First-principles data

| Compound | Symmetry | Functional | Average plasma frequency [eV] |
|---|---|---|---|
| tetragonal Zr2ZnAs | P4/nmm, No. 129 | r²SCAN, from the Fermi surface | 3.53 |
| La3ZnGa2 | P-3m1 | r²SCAN, from the Fermi surface | 2.90 |
| rhombohedral Ti4CN3 | R-3m, No. 166 | r²SCAN, from the Fermi surface | 6.15 |
| orthorhombic Ba3Nb16O23 | Cmmm, No. 65 | r²SCAN, from the Fermi surface | 2.08 |
| MoSi2-type Ti2Pd | - | r²SCAN+rVV10, from the Fermi surface | 4.62 |
| beta-TiCu3 | - | r²SCAN, from the Fermi surface | 3.61 |
| orthorhombic CaPtGa4 | Cmcm, No. 63 | r²SCAN, from the Fermi surface | 5.09 |
| orthorhombic YVB4 | Pbam, No. 55 | r²SCAN, from the Fermi surface | 1.82 |
| rhombohedral Sr4Te3 | R-3m, No. 166 | r²SCAN, from the Fermi surface | 1.13 |
| hexagonal ditantalum nitride | P-31m, No. 162 | r²SCAN+rVV10, from the Fermi surface | 4.01 |
| trigonal ScTa2O6 | P321, No. 150 | r²SCAN, from the Fermi surface | 1.17 |
| monoclinic In5Te6 | C2/m, No. 12 | r²SCAN+rVV10, from the Fermi surface | 4.01 |
| Bi4Sb3Te | Pm | r²SCAN+rVV10, from the Fermi surface | 5.08 |
| monoclinic Ti4CN | P21/c, No. 14 | r²SCAN, from the Fermi surface | 3.43 |
| monoclinic KHf3Te6 | C2/m, No. 12 | r²SCAN, from the Fermi surface | 2.45 |
| C14 Ti2Ni3Si | - | r²SCAN, from the Fermi surface | 3.25 |
| orthorhombic Nb4AlC2 | Cmcm, No. 63 | r²SCAN, from the Fermi surface | 3.36 |
| rhombohedral Ni4AlGe3 | R3, No. 146 | r²SCAN, from the Fermi surface | 3.00 |
| orthorhombic thorium sesquiselenide | Pnma, No. 62 | r²SCAN+rVV10, from the Fermi surface | 1.61 |
| tetragonal Pd5ZnAs | P4/mmm, No. 123 | r²SCAN, from the Fermi surface | 4.90 |
| orthorhombic YPdAl | - | r²SCAN, from the Fermi surface | 3.48 |
| MgPdZn2 | Fm-3m | r²SCAN+rVV10, from the Fermi surface | 8.59 |
| hexagonal Pd2AsSe | P-6m2, No. 187 | r²SCAN+rVV10, from the Fermi surface | 5.55 |
| SrAg2Bi2 | P4/nmm | r²SCAN, from the Fermi surface | 4.15 |